DFT results

[LAK + Boltzmann transport with a constant mean free path] orthorhombic V3CAs [Cmcm], r2SCAN-relaxed structure, a < c < b (remark: the same calculation in r2SCAN missed its lab check): ordinary weak-field Hall coefficient at 295 K (negative if electron-like) (field along a) = -1.67 ×10⁻¹⁰ m³/C, ordinary weak-field Hall coefficient at 295 K (negative if electron-like) (field along b) = -0.806 ×10⁻¹⁰ m³/C, ordinary weak-field Hall coefficient at 295 K (negative if electron-like) (field along c) = -2.28 ×10⁻¹⁰ m³/C, ordinary weak-field Hall coefficient at 295 K (negative if electron-like) (averaged over directions) = -1.59 ×10⁻¹⁰ m³/C
[r2SCAN + Boltzmann transport with a constant relaxation time] tetragonal Pt5TlAs [P4/mmm], cell and coordinates from the r²SCAN meta-GGA (remark: this method missed its lab check on Hall coefficients for a constant mean free path; a component's sign depends on the scattering that is assumed): ordinary weak-field Hall coefficient at 295 K (negative if electron-like) (field along a) = 9.19 ×10⁻¹⁰ m³/C, ordinary weak-field Hall coefficient at 295 K (negative if electron-like) (field along c) = 8.89 ×10⁻¹⁰ m³/C, ordinary weak-field Hall coefficient at 295 K (negative if electron-like) (averaged over directions) = 9.09 ×10⁻¹⁰ m³/C
[PBEsol + Boltzmann transport with a constant relaxation time] hexagonal YMgZn [P-62m], cell and coordinates from the r²SCAN meta-GGA (remark: the same calculation in r2SCAN missed its lab check on Hall coefficients for a constant mean free path; so anisotropic that a polycrystal's value can lie far from the mean): ordinary weak-field Hall coefficient at 295 K (negative if electron-like) (field along a) = 1.61 ×10⁻¹⁰ m³/C, ordinary weak-field Hall coefficient at 295 K (negative if electron-like) (field along c) = 20.7 ×10⁻¹⁰ m³/C, ordinary weak-field Hall coefficient at 295 K (negative if electron-like) (averaged over directions) = 7.98 ×10⁻¹⁰ m³/C
[r2SCAN + Boltzmann transport with a constant relaxation time] Pt3Bi2S2 [I213], r2SCAN structure (remark: this method missed its lab check on Hall coefficients for a constant mean free path): ordinary weak-field Hall coefficient at 295 K (negative if electron-like) = 11.2 ×10⁻¹⁰ m³/C
[LAK + Boltzmann transport with a constant relaxation time] C15 LuRh2 [Fd-3m], r2SCAN structure (remark: the same calculation in r2SCAN missed its lab check on Hall coefficients for a constant mean free path): ordinary weak-field Hall coefficient at 295 K (negative if electron-like) = 0.160 ×10⁻¹⁰ m³/C
[r2SCAN + Boltzmann transport with a constant mean free path] niobium trisulphide-HP [P21/m], at the r2SCAN equilibrium geometry, lattice constants ordered b < a < c (remark: this method missed its lab check; without dispersion, so weakly bound layers or chains may lie too far apart; a component's sign depends on the scattering that is assumed; so anisotropic that a polycrystal's value can lie far from the mean; numerically unsure, as it hardly conducts in one direction): ordinary weak-field Hall coefficient at 295 K (negative if electron-like) (averaged over directions) = -26.8 ×10⁻¹⁰ m³/C
[r2SCAN + SOC + Boltzmann transport with a constant mean free path] cubic Ni2Zn3Ge [Fd-3m], cell and coordinates from the r²SCAN meta-GGA (remark: the same calculation in r2SCAN missed its lab check): ordinary weak-field Hall coefficient at 295 K (negative if electron-like) = 2.29 ×10⁻¹⁰ m³/C
[HSE06 + Boltzmann transport with a constant mean free path] tetragonal Ba5Sn3 [I4/mcm], cell and coordinates from the r²SCAN meta-GGA (remark: the same calculation in r2SCAN missed its lab check; its Fermi surface is small, so slight doping could change this greatly; so anisotropic that a polycrystal's value can lie far from the mean): ordinary weak-field Hall coefficient at 295 K (negative if electron-like) (field along a) = -202 ×10⁻¹⁰ m³/C, ordinary weak-field Hall coefficient at 295 K (negative if electron-like) (field along c) = 401 ×10⁻¹⁰ m³/C, ordinary weak-field Hall coefficient at 295 K (negative if electron-like) (averaged over directions) = -0.914 ×10⁻¹⁰ m³/C
[HSE06 + Boltzmann transport with a constant relaxation time] cubic LiPdIn2 [Fm-3m], cell and coordinates from the r²SCAN meta-GGA (remark: the same calculation in r2SCAN missed its lab check on Hall coefficients for a constant mean free path): ordinary weak-field Hall coefficient at 295 K (negative if electron-like) = 1.82 ×10⁻¹⁰ m³/C
[PBEsol + Boltzmann transport with a constant relaxation time] cubic Co4SnSb12 [Im-3], cell and coordinates from the r²SCAN meta-GGA (remark: the same calculation in r2SCAN missed its lab check on Hall coefficients for a constant mean free path): ordinary weak-field Hall coefficient at 295 K (negative if electron-like) = -3.71 ×10⁻¹⁰ m³/C
[LAK + Boltzmann transport with a constant relaxation time] orthorhombic BaPtAs2 [Cmcm], r²SCAN geometry, c < a < b setting (remark: the same calculation in r2SCAN missed its lab check on Hall coefficients for a constant mean free path; so anisotropic that a polycrystal's value can lie far from the mean): ordinary weak-field Hall coefficient at 295 K (negative if electron-like) (field along a) = -3.06 ×10⁻¹⁰ m³/C, ordinary weak-field Hall coefficient at 295 K (negative if electron-like) (field along b) = 1.40 ×10⁻¹⁰ m³/C, ordinary weak-field Hall coefficient at 295 K (negative if electron-like) (field along c) = 8.44 ×10⁻¹⁰ m³/C, ordinary weak-field Hall coefficient at 295 K (negative if electron-like) (averaged over directions) = 2.26 ×10⁻¹⁰ m³/C
[HSE06 + Boltzmann transport with a constant relaxation time] orthorhombic YMg4Cu [Cmmm], r²SCAN geometry, c < a < b setting (remark: the same calculation in r2SCAN missed its lab check on Hall coefficients for a constant mean free path; a component's sign depends on the scattering that is assumed; so anisotropic that a polycrystal's value can lie far from the mean): ordinary weak-field Hall coefficient at 295 K (negative if electron-like) (field along a) = -0.086 ×10⁻¹⁰ m³/C, ordinary weak-field Hall coefficient at 295 K (negative if electron-like) (field along b) = 0.067 ×10⁻¹⁰ m³/C, ordinary weak-field Hall coefficient at 295 K (negative if electron-like) (field along c) = -2.99 ×10⁻¹⁰ m³/C, ordinary weak-field Hall coefficient at 295 K (negative if electron-like) (averaged over directions) = -1.00 ×10⁻¹⁰ m³/C
[PBEsol + Boltzmann transport with a constant mean free path] monoclinic Pd13Ga5 [C2/m], relaxed using the r2SCAN functional, b the shortest axis and a the longest (remark: the same calculation in r2SCAN missed its lab check): ordinary weak-field Hall coefficient at 295 K (negative if electron-like) (averaged over directions) = -2.53 ×10⁻¹⁰ m³/C
[r2SCAN + Boltzmann transport with electron-phonon scattering] moncheite (platinum ditelluride) (remark: this method missed its lab check on Hall coefficients for a constant mean free path; without dispersion, so weakly bound layers or chains may lie too far apart): ordinary weak-field Hall coefficient at 295 K (negative if electron-like) (field along a) = -6.62 ×10⁻¹⁰ m³/C, ordinary weak-field Hall coefficient at 295 K (negative if electron-like) (field along c) = -6.17 ×10⁻¹⁰ m³/C, ordinary weak-field Hall coefficient at 295 K (negative if electron-like) (averaged over directions) = -6.47 ×10⁻¹⁰ m³/C, phonon-limited Hall mobility at 295 K (from the means over directions) = 20 cm²/(V s)
[LAK + Boltzmann transport with a constant relaxation time] cubic dirhodium phosphide [Fm-3m], cell and coordinates from the r²SCAN meta-GGA (remark: the same calculation in r2SCAN missed its lab check on Hall coefficients for a constant mean free path): ordinary weak-field Hall coefficient at 295 K (negative if electron-like) = 1.89 ×10⁻¹⁰ m³/C
[LAK + Boltzmann transport with a constant mean free path] hexagonal LaNiSb [P63/mmc], cell and coordinates from the r²SCAN meta-GGA (remark: the same calculation in r2SCAN missed its lab check; the mean Hall coefficient's sign depends on the scattering that is assumed; so anisotropic that a polycrystal's value can lie far from the mean): ordinary weak-field Hall coefficient at 295 K (negative if electron-like) (field along a) = -6.93 ×10⁻¹⁰ m³/C, ordinary weak-field Hall coefficient at 295 K (negative if electron-like) (field along c) = -0.947 ×10⁻¹⁰ m³/C, ordinary weak-field Hall coefficient at 295 K (negative if electron-like) (averaged over directions) = -4.94 ×10⁻¹⁰ m³/C